DFT results

With PBE+D4, we obtain for InBP2 in P-4m2 (+1% biaxial strain in the (001) plane) a strain energy of 1.750 meV/atom and an average in-plane stress (tensile positive) of 1.630 GPa.
Calculations on WMoO6 in Pc (+2.4% shear strain between [001] and [010]) with PBE yield a strain energy of 0.922 meV/atom and a shear component of the stress tensor of 0.843 GPa.
With PBEsol, we obtain for Al2LaO6Y in P4/mmm (ε_[001] = +1.6%, uniaxial) a strain energy of 2.375 meV/atom and a σ (uniaxial, tension positive) of 4.769 GPa.
With PBEsol, we obtain for CuO6WZr in P4_2nm (-1% isotropic strain within the (110) plane) (remark: doubtful) a strain energy of 3.283 meV/atom.
With MACE-MPA-0 (machine-learned potential), we obtain for ordered Sc0.25In0.25Ga0.5N in Pm (+4.5% axial strain along [100] at fixed cross-section) a strain energy of 17.39 meV/atom and a σ (uniaxial, tension positive) of 9.064 GPa.
With PBEsol, we obtain for Y2GeSiO7 in C2/m (-3% uniaxial strain along [100]) a strain energy of 4.129 meV/atom and a σ (uniaxial, tension positive) of -3.106 GPa.
With PBEsol, we obtain for AgLiP2S6 in C2 (under biaxial strain of -1.5% in the (010) plane, other dimensions fixed) a strain energy of 2.204 meV/atom and an average in-plane stress (tensile positive) of -1.014 GPa.
Calculations on ordered Hf0.25Ti0.75Si in Pm (ε_[001] = +2.4%, uniaxial) with MACE-MPA-0 (machine-learned potential) yield a strain energy of 3.875 meV/atom and a σ (uniaxial, tension positive) of 3.395 GPa.
With PBEsol, we obtain for B2LaO6Sc in R-3 (ε_[11-20] = -1.5%, uniaxial) a strain energy of 1.267 meV/atom and a σ (uniaxial, tension positive) of -2.143 GPa.
With PBE, we obtain for In3GaO6 in R3 (-1.2% biaxial strain in the (0001) plane) a strain energy of 3.703 meV/atom and an average in-plane stress (tensile positive) of -4.000 GPa.
With PET-MAD-S 1.6 (machine-learned potential), we obtain for Ni5Ge3 in C2/c (-2% biaxial strain in the (100) plane) a strain energy of 6.826 meV/atom and an average in-plane stress (tensile positive) of -4.633 GPa.
Calculations on Ag3Li2 in I4/mmm (+2.4% isotropic strain within the (001) plane) with MACE-MPA-0 (machine-learned potential) yield a strain energy of 1.933 meV/atom and an average in-plane stress (tensile positive) of 0.809 GPa.
Calculations on ordered Mg0.5Cd0.5S0.5Te0.5 in P3m1 (under biaxial strain of +3% in the (0001) plane, other dimensions fixed) with PW91 yield a strain energy of 14.42 meV/atom and an average in-plane stress (tensile positive) of 2.465 GPa.
With PBEsol, we obtain for GaInO3 in R32 (+1.5% uniaxial strain along [0001]) a strain energy of 1.424 meV/atom and a σ (uniaxial, tension positive) of 2.983 GPa.
Calculations on a 2D sheet of FeS (ΔL/L_0 = +1.5% along the in-plane direction orthogonal to a shortest lattice vector, other dimensions clamped) with SevenNet-l3i5 (machine-learned potential) yield a strain energy of 2.355 meV/atom and a uniaxial stress (tension positive) of 1.586 N/m.
With LDA, we obtain for Mg2SSe5Zn4 in P3m1 (under biaxial strain of +1.6% in the (0001) plane, other dimensions fixed) a strain energy of 5.003 meV/atom and an average in-plane stress (tensile positive) of 2.105 GPa.